{"compound": "bare Ru(0001) surface", "system": "band of the antisymmetric Ru-O stretch of O bonded to three Ru (3 modes per cell) at the reacting site after the step RuO4 → RuO3* + O*, 1.0 nm² cell", "method": "r2SCAN+rVV10", "remark": "such values missed their lab check in r2SCAN+rVV10; the product may have lower forms", "harmonic wavenumber (intensity-weighted mean) [cm-1]": 425}
{"compound": "amorphous SiO2 surface with 4.1 OH groups per nm²", "system": "band of the Si-O stretch of OH bonded to Hf and Si (one mode per cell) at the reacting site after the step O-H* + HfCl4 → O-HfCl3* + HCl, 1.5 nm² cell", "method": "rev-vdW-DF2", "remark": "such values missed their lab check in r2SCAN+rVV10; one small patch, and a learned potential made the glass; the product may have lower forms", "harmonic wavenumber [cm-1]": 822}
{"compound": "β-Si3N4(0001) with 6.0 NH2/nm² and 6.0 NH/nm²", "system": "band of the antisymmetric Si-N stretch of N bonded to Hf and two Si (one mode per cell) at the reacting site before the step N-HfCl3* + N2H4 → N-HfCl2(NHNH2)* + HCl (earlier: HfCl4 binds at N-H and loses Cl as HCl), 1.5 nm² cell", "method": "DFT-PBEsol", "remark": "such values missed their lab check in r2SCAN+rVV10", "harmonic wavenumber [cm-1]": 1032}
{"compound": "bare Mo(110)", "system": "band of the Co-C stretch of CH bonded to two C and Co (one mode per cell) at the reacting site after the step CoCp(CO)2 → Co(C5H5)(CO)* + CO*, 1.1 nm² cell", "method": "DFT-PBEsol", "remark": "such values missed their lab check in r2SCAN+rVV10; the product may have lower forms", "harmonic wavenumber [cm-1]": 363}
{"compound": "amorphous HfO2 surface with 6.7 OH groups per nm²", "system": "gain peak (mostly the antisymmetric C-H stretch of CH3 bonded to Si) in the infrared difference spectrum (after less before, reacting groups only, field normal to the surface, 20 cm-1 line width) of the step O-H* + SiMe3(NMe2) → O-SiMe3* + HNMe2, 1.2 nm² cell", "method": "r2SCAN+rVV10", "remark": "such values missed their lab check in r2SCAN+rVV10; one small patch, and a learned potential made the glass; the product may have lower forms", "harmonic wavenumber [cm-1]": 3071}
{"compound": "clean AlN(10-10)", "system": "band of the antisymmetric N-C stretch of CH3 bonded to N (the highest in wavenumber of 3 such; one mode per cell) at the reacting site after the step Hf(NMe2)4 → Hf(NMe2)3* + NMe2*, 0.9 nm² cell", "method": "r2SCAN+rVV10", "remark": "the product may have lower forms", "harmonic wavenumber [cm-1]": 1181}
{"compound": "otherwise hydrogen-saturated 2×1 silicon (001) surface", "system": "band of the umbrella of CH3 bonded to Si (one mode per cell) at the reacting site after the step SiH3CH3(g) → SiH3* + CH3* (at the two atoms of one dimer (bare Si and bare Si)), 2.4 nm² cell", "method": "DFT-PBEsol", "remark": "the product may have lower forms", "harmonic wavenumber [cm-1]": 1197}
{"compound": "wurtzite ZnO", "space_group": "P63mc", "system": "Cu on Zn's site next to S on O's site, charge +2, C1 symmetry, local vibrational mode: the highest of 3 found about its light atoms, mainly a stretch of O-S", "method": "DFT-r2SCAN", "remark": "its lab check passed, but had no case like this", "harmonic wavenumber [cm-1]": 715, "harmonic wavenumber (³⁴S in place of ³²S at the defect's S) [cm-1]": 708, "harmonic wavenumber (¹⁸O in place of ¹⁶O at an O 1.66 Å from the defect's S) [cm-1]": 688}
{"compound": "bare Ir(111) surface", "system": "band of the Ir-C stretch of CH3 bonded to Ir (one mode per cell) at the reacting site before the step Me* + H* → CH4 (earlier: CH4 dissociates at a bond to H), 1.0 nm² cell", "method": "DFT-PBEsol", "remark": "such values missed their lab check in r2SCAN+rVV10", "harmonic wavenumber [cm-1]": 509}
{"compound": "monoclinic ZrO2", "space_group": "P21/c", "system": "Sc on Zr's site next to Si on Zr's site, charge -1, C1 symmetry, local vibrational mode: the highest of 3", "method": "HSE06 at r2SCAN's lattice", "remark": "its lab check passed, but had no case like this", "harmonic wavenumber [cm-1]": 916}
{"compound": "4H-CSi", "space_group": "P63mc", "system": "complex of Ti replacing Si and Mg replacing Si, 4H polytype, charge -2, C1 symmetry, local vibrational mode: the highest of 5, mostly of atoms other than the defect's Mg", "method": "PBEsol at r2SCAN's lattice", "remark": "may lie within the host's longitudinal optical band", "harmonic wavenumber [cm-1]": 952}
{"compound": "cubic TeZn", "system": "complex of a H interstitial defect and Cl replacing Te, charge 0, C2v symmetry, local vibrational mode: the 3rd highest of 4, a bend or wag of H across its bonds to Zn and Zn", "method": "HSE06 at r2SCAN's lattice", "harmonic wavenumber (64-site cell, one k-point) [cm-1]": 527}
{"compound": "hexagonal La2O3", "space_group": "P-3m1", "system": "complex of Si replacing La and N replacing O, charge 0, at a 4-fold site of O, C1 but nearly Cs symmetry, local vibrational mode: the 5th highest of 5", "method": "DFT-r2SCAN", "remark": "its lab check passed, but had no case like this; may lie within the host's longitudinal optical band", "harmonic wavenumber [cm-1]": 559}
{"compound": "amorphous InGaZnO4 with 6.9 OH per nm²", "system": "band of the bend of OH bonded to Ga and In (the highest in wavenumber of 5 such; one mode per cell) at the reacting site after the step O-SiH2(NEt2)* + H2O → O-SiH2(OH)* + HNEt2 (earlier: SiH2(NEt2)2 binds at O-H and loses NEt2 as HNEt2), 1.2 nm² cell", "method": "rev-vdW-DF2", "remark": "such values missed their lab check in r2SCAN+rVV10; one small patch, and a learned potential made the glass; the product may have lower forms", "harmonic wavenumber [cm-1]": 1098}
{"compound": "pristine β-Ga2O3(010)", "system": "band of the antisymmetric N-C stretch of CH3 bonded to N (mixed with the skeletal bend at Ga bonded to N and three O; one mode per cell) at the reacting site after the step SiMe3(NMe2) → SiMe3* + NMe2*, 1.4 nm² cell", "method": "rev-vdW-DF2", "remark": "such values missed their lab check in r2SCAN+rVV10; the product may have lower forms", "harmonic wavenumber [cm-1]": 1005}
{"compound": "bare GaN(10-10)", "system": "band of the skeletal bend at N bonded to two C and two Ga (mixed with the skeletal bend at Ga bonded to four N; the lower in wavenumber of 2 such; one mode per cell) at the reacting site after the step Hf(NMe2)4 → Hf(NMe2)3* + NMe2*, 1.0 nm² cell", "method": "r2SCAN+rVV10", "remark": "the product may have lower forms", "harmonic wavenumber [cm-1]": 417, "harmonic wavenumber with D in place of H [cm-1]": 363}
{"compound": "rutile GeO2", "system": "complex of a H interstitial defect and Si replacing Ge, charge +1, Cs symmetry, local vibrational mode: the 3rd highest of 4, a bend or wag of H across its bond to O", "method": "PBEsol at r2SCAN's lattice", "harmonic wavenumber [cm-1]": 951}